DFT results

According to rev-vdW-DF2, MoZrSeSTe$_{2}$ (space group P3m1) has a ρ of 6.387 g/cc, an average distance from each atom to its closest neighbor of 2.653 Å, a lattice parameter along the a axis of 3.512 Å, a lattice parameter c of 13.47 Å and an average distance from the Zr site to its 6 nearest neighbors of 2.787 Å.
According to DFT-PBEsol, ordered ZnS$_{0.8}$Se$_{0.2}$ (space group Cm) has a ρ of 4.467 g/cc, an average distance from each atom to its closest neighbor of 2.331 Å, a lattice parameter along the a axis of 12.70 Å, a unit-cell parameter b of 3.830 Å, a lattice parameter c of 9.382 Å and an angle between the a and c axes of the conventional cell of 119.5 °.
According to DFT-PBEsol, ordered NiGa$_{0.25}$Al$_{0.75}$ (space group P4/mmm) has a ρ of 6.800 g/cc, an average distance from each atom to its closest neighbor of 2.480 Å, a lattice parameter along the a axis of 5.713 Å, a lattice parameter c of 2.884 Å and an average distance from the Ga site to its 8 nearest neighbors of 2.484 Å.
According to DFT-PBEsol, tin monophosphide (SnP) (space group P$\bar{3}$m1) has a ρ of 5.041 g/cc, an average distance from each atom to its closest neighbor of 2.419 Å, a lattice parameter along the a axis of 4.100 Å, a lattice parameter c of 6.775 Å and a closest interatomic contact involving tin of 2.653 Å. Experiment gives it a = 4.392, c = 6.04 Å (hexagonal). Experiment gives SnP (hexagonal) a density of 4.98 g/cm³ (298 K).
According to PBE+D3(BJ), AlB$_{5}$Sb$_{6}$ (space group P$\bar{6}$m2) has a ρ of 5.284 g/cc, an average distance from each atom to its closest neighbor of 2.303 Å, a lattice parameter along the a axis of 3.899 Å, a lattice parameter c of 19.37 Å and an average distance from the Sb site to its 3 nearest neighbors of 2.307 Å.
According to DFT (r2SCAN), HfNb3O8 (space group Pmmm) has a ρ of 6.752 g/cc, an average distance from each atom to its closest neighbor of 2.031 Å, a lattice parameter along the a axis of 3.021 Å, a unit-cell parameter b of 6.865 Å, a lattice parameter c of 6.941 Å and an average distance from the Nb site to its 6 nearest neighbors of 2.059 Å.
At the rev-vdW-DF2 level, SnCdCl$_{4}$ (space group C2/m) shows a ρ of 3.809 g/cc, an average distance from each atom to its closest neighbor of 2.700 Å, a lattice parameter along the a axis of 11.63 Å, a unit-cell parameter b of 4.008 Å, a lattice parameter c of 7.136 Å and an angle between the a and c axes of the conventional cell of 102.3 °.
At the DFT-PBE level, Li4PdCdAl2 (space group R3m) shows a ρ of 3.991 g/cc, an average distance from each atom to its closest neighbor of 2.638 Å, a lattice parameter along the a axis of 4.441 Å, a lattice parameter c of 21.96 Å and an average distance from the Al site to its 14 nearest neighbors of 2.913 Å.
At the DFT-PBEsol level, AlY$_{2}$ScO$_{6}$ (space group R3) shows a ρ of 4.796 g/cc, an average distance from each atom to its closest neighbor of 2.013 Å, a lattice parameter along the a axis of 5.379 Å, a lattice parameter c of 14.33 Å and an average distance from the Y site to its 6 nearest neighbors of 2.271 Å.
According to DFT-PBE, strontium titanium trioxide (SrTiO$_{3}$) (space group R3m) has a ρ of 4.939 g/cc, an average distance from each atom to its closest neighbor of 2.058 Å, a lattice parameter along the a axis of 5.581 Å, a lattice parameter c of 6.860 Å and an average distance from the Sr site to its 12 nearest neighbors of 2.796 Å. Experimentally, SrTiO3 (perovskite, Pm-3m) has a density of 5.12 g/cm³ (from unit-cell volume).
At the PBE+D3(BJ) level, ordered Hf$_{0.5}$Ti$_{0.5}$I$_{4}$ (space group C2) shows a ρ of 5.490 g/cc, an average distance from each atom to its closest neighbor of 2.708 Å, a lattice parameter along the a axis of 13.30 Å, a unit-cell parameter b of 8.151 Å, a lattice parameter c of 6.926 Å and an angle between the a and c axes of the conventional cell of 90.47 °.
According to DFT-PBE, Y2MnAlO6 (space group R-3) has a ρ of 5.397 g/cc, an average distance from each atom to its closest neighbor of 1.984 Å, a lattice parameter along the a axis of 5.423 Å, a lattice parameter c of 12.89 Å and an average distance from the Y site to its 3 nearest neighbors of 2.232 Å.
At the DFT-PBE level, B2 ruthenium monosilicide (biaxially strained by -1% in the (001) plane) shows a ρ of 8.603 g/cc, an average distance from each atom to its closest neighbor of 2.530 Å, a shortest Si–neighbor distance in the first coordination shell of 2.530 Å, a maximum first-shell Si–neighbour separation r$_{max}$ of 2.530 Å and a strain along the (001) plane normal of 0.560 %. In experiments on unstrained RuSi (β, B2, Pm-3m), the density is 8.5 g/cm³.
According to DFT-PBE, Pt (space group Im-3m) has a ρ of 20.55 g/cc, an average distance from each atom to its closest neighbor of 2.736 Å, a lattice parameter along the a axis of 3.159 Å and a closest interatomic contact involving platinum of 2.736 Å. As measured, Pt (cubic, Fm-3m) has a density of 21450 kg/m³ (293 K).
At the DFT-PBEsol level, Ni2AuInSb (space group P3m1) shows a ρ of 10.95 g/cc, an average distance from each atom to its closest neighbor of 2.578 Å, a lattice parameter along the a axis of 4.230 Å, a lattice parameter c of 5.389 Å and an average distance from the Au site to its 11 nearest neighbors of 2.846 Å.
According to rVV10, MoTaSe$_{3}$Te (space group P3m1) has a ρ of 7.603 g/cc, an average distance from each atom to its closest neighbor of 2.637 Å, a lattice parameter along the a axis of 3.489 Å, a lattice parameter c of 13.29 Å and an average distance from the Mo site to its 6 nearest neighbors of 2.671 Å.
At the DFT-PBE level, bcc elemental iron shows a ρ of 8.127 g/cc, an average distance from each atom to its closest neighbor of 2.457 Å, a lattice parameter along the a axis of 2.837 Å and an average distance from the Fe site to its 8 nearest neighbors of 2.457 Å. As measured, it has a density of 7.86 g/cm³ (bc cubic, 293 K) and a = 2.87 Å (approximate).
According to DFT-PBEsol, GaIn$_{2}$W$_{2}$C (space group Amm2) has a ρ of 10.95 g/cc, an average distance from each atom to its closest neighbor of 2.508 Å, a lattice parameter along the a axis of 2.919 Å, a unit-cell parameter b of 2.842 Å, a lattice parameter c of 24.83 Å and an average distance from the Ga site to its 2 nearest neighbors of 2.710 Å.
According to PBE+D3(BJ), SnMoSe$_{4}$ (space group P$\bar{6}$m2) has a ρ of 6.616 g/cc, an average distance from each atom to its closest neighbor of 2.643 Å, a lattice parameter along the a axis of 3.508 Å, a lattice parameter c of 12.49 Å and an average distance from the Sn site to its 6 nearest neighbors of 2.705 Å.
At the DFT-PBE level, zirconium monosilicide (ZrSi) (space group Cmmm) shows a ρ of 5.430 g/cc, an average distance from each atom to its closest neighbor of 2.742 Å, a lattice parameter along the a axis of 3.927 Å, a unit-cell parameter b of 4.855 Å, a lattice parameter c of 3.827 Å and an average distance from the Zr site to its 12 nearest neighbors of 2.985 Å. Experiment gives ZrSi (orthorhombic) a density of 5.66 g/cm³.
At the DFT-PBEsol level, Al$_{2}$GaN$_{3}$ (space group Cm) (Cm ordered phase, 39% dissimilar pairs) shows a ρ of 4.261 g/cc, an average distance from each atom to its closest neighbor of 1.899 Å, a lattice parameter along the a axis of 11.48 Å, a unit-cell parameter b of 3.136 Å, a lattice parameter c of 7.419 Å and an angle between the a and c axes of the conventional cell of 104.8 °.
At the DFT-PBE level, SnHfO$_{4}$ (space group I$\bar{4}$) shows a ρ of 3.370 g/cc, an average distance from each atom to its closest neighbor of 1.939 Å, a lattice parameter along the a axis of 6.302 Å, a lattice parameter c of 8.963 Å and an average distance from the O site to its 2 nearest neighbors of 1.942 Å.
At the DFT-PBEsol level, ordered HgS$_{0.5}$Se$_{0.5}$ (space group Cm) shows a ρ of 7.806 g/cc, an average distance from each atom to its closest neighbor of 2.580 Å, a lattice parameter along the a axis of 15.72 Å, a unit-cell parameter b of 4.253 Å, a lattice parameter c of 7.373 Å and an angle between the a and c axes of the conventional cell of 117.9 °.
At the DFT-PBEsol level, ordered CdSe$_{0.5}$Te$_{0.5}$ (space group R3m) shows a ρ of 5.747 g/cc, an average distance from each atom to its closest neighbor of 2.681 Å, a lattice parameter along the a axis of 4.450 Å, a lattice parameter c of 21.80 Å and an average distance from the Cd site to its 4 nearest neighbors of 2.727 Å.